DFT (PBEsol) gives RePt₃Fe₄ intermetallic (Fmm2) (remark: not the ground state; doubtful) a DOS within ~0.4 eV of E_F of 1.005 states/eV per atom, a spin polarization near the Fermi level of -6.33 %, a largest local magnetic moment (spin contribution) of 2.118 μB and an E_mix (ref. ReFe and PtFe, both Pmma) of 78.55 meV per atom.
r2SCAN meta-GGA predicts that the Sc_Ca defect in FeCaSrBaO₆ (F4̄3m) (site fraction 1/4) has a DOS within ~0.4 eV of E_F of 0.322 states/eV per atom, a spin polarization near the Fermi level of -76.17 %, a total spin moment m_s of the cell of 15 μB and a largest local magnetic moment (spin contribution) of 2.389 μB.